Tl3PuSb2S6 (space group P-1) by r2SCAN+rVV10 shifted to the HSE06 gap -> refractive index at 589 nm (at 14° from c) 3.24, refractive index at 589 nm (at 37° from b) 3.37, refractive index at 589 nm (at 48° from a) 3.40
C9H11N3S2 (space group P-1) by r2SCAN+rVV10 shifted to the HSE06 gap -> refractive index at 589 nm (at 15° from b) 1.61, refractive index at 589 nm (at 23° from a) 1.99, refractive index at 589 nm (nearly perpendicular to the ab plane) 2.48
Li3ZrCl7 (space group Cm) by r2SCAN+rVV10 shifted to the HSE06 gap -> refractive index at 589 nm (at 20° from a) 1.69, refractive index at 589 nm (along b) 1.71, refractive index at 589 nm (at 17° from c) 1.72
Ca4BiAsI2 (space group P2/m) by r2SCAN shifted to the HSE06 gap+SOC -> refractive index at 589 nm (perpendicular to the ab plane) 2.82, refractive index at 589 nm (along b) 2.92, refractive index at 589 nm (along a) 3.09
C32H28N2O6S2 (space group P-1) by r2SCAN+rVV10 shifted to the HSE06 gap -> refractive index at 589 nm (at 35° from a) 1.59, refractive index at 589 nm (at 36° from b) 1.95, refractive index at 589 nm (at 39° from c) 2.23
NaSbO2 (space group C2/c) by r2SCAN shifted to the HSE06 gap -> refractive index at 589 nm (along b) 2.00, refractive index at 589 nm (at 24° from a) 2.17, refractive index at 589 nm (at 62° from c) 2.24
LaAg3P2S8 (space group C2/c) by r2SCAN shifted to the HSE06 gap -> refractive index at 589 nm (at 19° from a) 2.44, refractive index at 589 nm (at 14° from c) 2.50, refractive index at 589 nm (along b) 2.51
C14H12BrF3O2 (space group P2_1) by r2SCAN+rVV10 shifted to the HSE06 gap -> refractive index at 589 nm (at 34° from c) 1.62, refractive index at 589 nm (along b) 1.74, refractive index at 589 nm (at 14° from a) 1.75
ScAlCl6 (space group C2) by r2SCAN+rVV10 shifted to the HSE06 gap -> refractive index at 589 nm (perpendicular to the ab plane) 1.80, refractive index at 589 nm (along a) 1.85, refractive index at 589 nm (along b) 1.86
FeTiO3 (space group Cmcm) by r2SCAN+U shifted to the HSE06 gap -> refractive index at 589 nm (along a) 1.95, refractive index at 589 nm (along b) 2.08, refractive index at 589 nm (along c) 1.97 [experiment: FeTiO3 (ilmenite, R-3): refractive index = 2.7 (at 589 nm, in the basal plane)]
ordered Ba0.5Ca1.5Si5O3N6 (space group P1) by r2SCAN shifted to the HSE06 gap -> refractive index at 589 nm (at 55° from a) 1.88, refractive index at 589 nm (at 30° from c) 1.89, refractive index at 589 nm (at 37° from a) 1.91
Ca8Bi4H2O (space group I4/mmm) by r2SCAN+rVV10 shifted to the HSE06 gap -> refractive index at 589 nm (across c) 3.69, refractive index at 589 nm (along c) 3.51
Li2PaNpN4 (space group I-4m2) by r2SCAN shifted to the HSE06 gap -> refractive index at 589 nm (across c) 3.13, refractive index at 589 nm (along c) 2.92
CoFe3V2(PO4)6 (space group P1) by r2SCAN+U shifted to the HSE06 gap -> refractive index at 589 nm (at 17° from c) 1.88, refractive index at 589 nm (at 42° from b) 1.90, refractive index at 589 nm (at 25° from a) 1.94
C6H8Br2O2S (space group P-1) by r2SCAN+rVV10 shifted to the HSE06 gap -> refractive index at 589 nm (at 22° from b) 1.69, refractive index at 589 nm (at 41° from c) 1.75, refractive index at 589 nm (at 25° from a) 1.94
CoInF5 (space group C2/c) by r2SCAN+U shifted to the HSE06 gap -> refractive index at 589 nm (at 5° from c) 1.52, refractive index at 589 nm (along b) 1.52, refractive index at 589 nm (nearly perpendicular to the bc plane) 1.54
TlSnHF6 (space group P1) by r2SCAN shifted to the HSE06 gap -> refractive index at 589 nm (at 50° from b) 1.56, refractive index at 589 nm (at 46° from b) 1.57, refractive index at 589 nm (at 44° from a) 1.59
NH4Gd(C2O4)2·H2O (space group P2/c) by r2SCAN+rVV10 shifted to the HSE06 gap -> refractive index at 589 nm (along b) 1.59, refractive index at 589 nm (at 17° from a) 1.62, refractive index at 589 nm (at 59° from c) 1.70
defect chalcopyrite HgGa2Te4 (space group I-4) by r2SCAN+rVV10 shifted to the HSE06 gap -> refractive index at 589 nm (across c) 3.76, refractive index at 589 nm (along c) 3.87
CaMg5Cl12 (space group C2/m) by r2SCAN+rVV10 shifted to the HSE06 gap -> refractive index at 589 nm (perpendicular to the ab plane) 1.71, refractive index at 589 nm (along b) 1.74, refractive index at 589 nm (along a) 1.74
Ni5O8 (space group C2/m) by r2SCAN+U shifted to the HSE06 gap -> refractive index at 589 nm (at 21° from a) 3.39, refractive index at 589 nm (along b) 3.55, refractive index at 589 nm (at 28° from c) 3.78
Na2Ru(OH)6 (space group P-3) by r2SCAN+rVV10 shifted to the HSE06 gap -> refractive index at 589 nm (across c) 1.79, refractive index at 589 nm (along c) 1.85
NaAgIn2S4 (space group I-4) by r2SCAN+rVV10 shifted to the HSE06 gap -> refractive index at 589 nm (across c) 2.45, refractive index at 589 nm (along c) 2.43
InGaF4 (space group C2/m) by r2SCAN shifted to the HSE06 gap -> refractive index at 589 nm (perpendicular to the ab plane) 1.78, refractive index at 589 nm (along a) 1.85, refractive index at 589 nm (along b) 1.98